{"compound": "P4S10(010)", "space_group": "P-1", "method": "r2SCAN+D4", "surface energy σ [J/m^2]": 0.12}
{"compound": "Mn3C2(10-14)", "space_group": "R-3c", "method": "r²SCAN", "surface energy σ [J/m^2]": 2.07}
{"compound": "ScAuSi(0001)", "space_group": "P-6m2", "method": "r²SCAN", "surface energy σ [J/m^2]": 1.40}
{"compound": "Sm3FeAlS7", "space_group": "P63", "system": "(10-10) surface", "method": "r²SCAN", "surface energy σ [J/m^2]": 0.64}